Formula, Symmetry, System, expt., Method, Remark, Result
YSc₂N₃, No. 164, -, -, MACE-MPA-0+D3(BJ) (machine-learned potential), -, shear modulus (Hill average) 152.1 GPa; Young's modulus (Hill average) 359.8 GPa; elastic constant C11 382.9 GPa; elastic constant C12 87.21 GPa; elastic constant C13 89.21 GPa; elastic constant C33 403.4 GPa
CsAlF₄, No. 119, -, -, SevenNet-l3i5 (machine-learned potential), -, shear modulus (Hill average) 3.13 GPa; Young's modulus (Hill average) 8.69 GPa; elastic constant C11 20.09 GPa; elastic constant C12 13.42 GPa; elastic constant C13 8.69 GPa; elastic constant C33 18.41 GPa
Ge₅C₃, No. 215, -, -, BLYP, -, shear modulus (Hill average) 90.09 GPa; Young's modulus (Hill average) 207.3 GPa; elastic constant C11 193.5 GPa; elastic constant C12 51.38 GPa; elastic constant C44 105.6 GPa; Poisson's ratio (Hill average) 0.150
Al₃NP₂, No. 119, -, -, r2SCAN, -, shear modulus (Hill average) 63.66 GPa; Young's modulus (Hill average) 161.2 GPa; elastic constant C11 218.8 GPa; elastic constant C12 52.70 GPa; elastic constant C13 87.39 GPa
SnSi₂C₃, No. 36, -, -, PET-OMAD-S (machine-learned potential), -, shear modulus (Hill average) 134.8 GPa; Young's modulus (Hill average) 324.9 GPa; Poisson's ratio (Hill average) 0.206; Vickers hardness (empirical estimate) 20.35 GPa; longitudinal speed of sound in a polycrystal 8.618 km/s; transverse speed of sound in a polycrystal 5.246 km/s
TiO2, Pnma, -, "TiO2 (phase not stated): Young's modulus = 284.2 GPa (ceramic, pore-free), longitudinal speed of sound = 9.15 km/s (298 K); TiO2 (rutile, P42/mnm): shear modulus = 113.6 GPa (298 K), Poisson's ratio = 0.29, transverse speed of sound = 5.15 km/s (polycrystal), Debye temperature = 760 K", PBEsol, -, shear modulus (Hill average) 24.71 GPa; Young's modulus (Hill average) 66.53 GPa; Poisson's ratio (Hill average) 0.346; longitudinal speed of sound in a polycrystal 6.265 km/s; transverse speed of sound in a polycrystal 3.037 km/s; elastic Debye temperature 399.1 K
KAgMnS₂, No. 119, -, -, PET-OMat-S (machine-learned potential), not the ground state, shear modulus (Hill average) 7.70 GPa; Young's modulus (Hill average) 21.14 GPa; elastic constant C11 60.42 GPa; elastic constant C12 20.92 GPa; elastic constant C13 14.89 GPa; elastic constant C33 37.63 GPa
wurtzite ZnTe, -, -, "ZnTe (F-43m): shear modulus = 23.5 GPa, Young's modulus = 61.1 GPa", PBE, -, shear modulus (Hill average) 22.09 GPa; Young's modulus (Hill average) 56.67 GPa; elastic constant C11 75.24 GPa; elastic constant C12 31.70 GPa; elastic constant C13 22.26 GPa
alpha-Ta, -, -, "shear modulus = 70 GPa, Young's modulus = 185 GPa (bcc), C11 = 267 GPa (bcc, single crystal, 298 K), C12 = 160 GPa (bcc, single crystal), C44 = 82.6 GPa (cubic, single crystal, 298 K), Poisson's ratio = 0.342 (fiber)", MACE-MPA-0 (machine-learned potential), -, shear modulus (Hill average) 34.28 GPa; Young's modulus (Hill average) 97.35 GPa; elastic constant C11 240.6 GPa; elastic constant C12 183.9 GPa; elastic constant C44 38.96 GPa; Poisson's ratio (Hill average) 0.420
cubic PbTiO3, Pm-3m, on the lattice of BaTiO3, "unstrained PbTiO3 (P4mm): Young's modulus = 81 GPa (298 K); unstrained PbTiO3 (cubic paraelectric, Pm-3m): C11 = 234 GPa (783 K), C44 = 62 GPa (783 K); unstrained PbTiO3 (phase not stated): Poisson's ratio = 0.2 (approximate, ceramic with PbTiO3 main phase)", PET-OMat-S (machine-learned potential), -, shear modulus (Hill average) 77.55 GPa; Young's modulus (Hill average) 196.2 GPa; elastic constant C11 222.8 GPa; elastic constant C12 96.98 GPa; elastic constant C44 89.21 GPa; Poisson's ratio (Hill average) 0.265
FePtPd6, P4/mmm, -, -, MACE-MPA-0 (machine-learned potential), -, shear modulus (Hill average) 66.96 GPa; Young's modulus (Hill average) 178.2 GPa; elastic constant C11 224.7 GPa; elastic constant C12 153.8 GPa; elastic constant C13 148.4 GPa; elastic constant C33 229.6 GPa
TaSi₅C₆, No. 156, -, -, MACE-MPA-0 (machine-learned potential), -, shear modulus (Hill average) 121.5 GPa; Young's modulus (Hill average) 305.4 GPa; elastic constant C11 389.2 GPa; elastic constant C12 127.6 GPa; elastic constant C13 98.17 GPa; elastic constant C33 458.9 GPa
Ga3NAs2, I-4m2, -, -, PBE, doubtful, shear modulus (Hill average) 45.85 GPa; Young's modulus (Hill average) 115.4 GPa; elastic constant C11 149.7 GPa; elastic constant C12 38.82 GPa; elastic constant C13 55.61 GPa; elastic constant C33 118.3 GPa
B1 InN, -, -, -, GFN1-xTB (tight binding), -, shear modulus (Hill average) 73.04 GPa; Young's modulus (Hill average) 183.7 GPa; energy relative to the wurtzite structure 125.4 meV/atom; Poisson's ratio (Hill average) 0.257; longitudinal speed of sound in a polycrystal 5.473 km/s; transverse speed of sound in a polycrystal 3.129 km/s
zinc-blende BeSe, No. 216, -, -, PET-OMAD-S (machine-learned potential), -, shear modulus (Hill average) 51.24 GPa; Young's modulus (Hill average) 125.4 GPa; elastic constant C11 124.1 GPa; elastic constant C12 51.63 GPa; elastic constant C44 64.61 GPa; Poisson's ratio (Hill average) 0.224
Sn₃Ge₂Si, No. 156, -, -, GFN1-xTB (tight binding), -, shear modulus (Hill average) 22.18 GPa; Young's modulus (Hill average) 59.79 GPa; elastic constant C11 99.64 GPa; elastic constant C12 48.38 GPa; elastic constant C13 48.87 GPa; elastic constant C33 98.02 GPa